Calculated properties

Within HSE06, a zinc substitutional neighboring a sulfur substitutional in Si (charge +1, spin 1/2, about Cs symmetry, nucleus: Si with 3 Si at 2.33 to 2.35 Å and 1 Zn at 2.34 Å, 3.97 Å from the atom with the most spin) (remark: probably depends on the cell's size; rough, as it's sensitive to the k-mesh; the isotropic part lacks core polarization) is found to have an isotropic ²⁹Si hyperfine coupling a of 11.4 MHz and an axial ²⁹Si hyperfine coupling b (A∥ = a + 2b) of -1.25 MHz. Bismuth substituting for silicon in β-Si3N4 in P63/m (charge 0, spin 1/2, about Cs symmetry, nucleus: Si with 4 N at 1.67 to 1.75 Å, 1.67 Å from the atom with the most spin, mean of 2 alike) was studied in HSE06 (remark: this charge is never the stable one; the isotropic part lacks core polarization), where its isotropic ²⁹Si hyperfine coupling a equals 8.05 MHz and its axial ²⁹Si hyperfine coupling b (A∥ = a + 2b) equals -1.03 MHz. Within r2SCAN on HSE06 geometries, Sc on Si's site next to a vacancy of C in 4H-SiC in P63mc (4H polytype, charge 0, spin 1/2, on the hexagonal site of C and the quasi-cubic site of Si, about Cs symmetry, nucleus: Si with 4 C at 1.88 to 1.89 Å, 6.28 Å from the atom with the most spin, mean of 2 alike) (remark: the isotropic part lacks core polarization) is found to have an isotropic ²⁹Si hyperfine coupling a of -15.4 MHz and an axial ²⁹Si hyperfine coupling b (A∥ = a + 2b) of -1.27 MHz. Within DD-PBE0 on HSE06 geometries, Pd on Si's site in zinc-blende SiGe in F-43m (an ordered alloy, charge -1, spin 1/2, about C1 symmetry, nucleus: Si with 4 Ge at 2.40 to 2.41 Å, 3.99 Å from the atom with the most spin, mean of 2 alike) (remark: not the lowest state that a search found; the ground state is unsure; sensitive to the k-mesh; rough, as it's sensitive to the k-mesh; the isotropic part lacks core polarization) is found to have an isotropic ²⁹Si hyperfine coupling a of -21.8 MHz and an axial ²⁹Si hyperfine coupling b (A∥ = a + 2b) of -2.92 MHz. Within DD-PBE0 on HSE06 geometries, Ti on Hf's site in HfSiO4 in I41/amd (charge +1, spin 1/2, about C1 symmetry, nucleus: Si with 4 O at 1.61 to 1.67 Å, 1.67 Å from the atom with the most spin) (remark: the isotropic part lacks core polarization) is found to have an isotropic ²⁹Si hyperfine coupling a of 24.8 MHz and an axial ²⁹Si hyperfine coupling b (A∥ = a + 2b) of -0.84 MHz.